Simulation summary

r2SCAN with spin–orbit coupling predicts that Zn11Sr (space group I41/amd) (r2SCAN-relaxed structure) has a ballistic-limit conductance per cross-sectional area, current crossing the (001) plane of 0.273 ×10¹⁵ S/m², a ballistic-limit conductance per cross-sectional area, current crossing the (100) plane of 0.317 ×10¹⁵ S/m², a ballistic-limit conductance per cross-sectional area, current crossing the (110) plane of 0.311 ×10¹⁵ S/m², a ballistic-limit conductance per cross-sectional area, current crossing the (101) plane of 0.300 ×10¹⁵ S/m² and a ballistic-limit conductance per cross-sectional area, current crossing the (111) plane of 0.309 ×10¹⁵ S/m².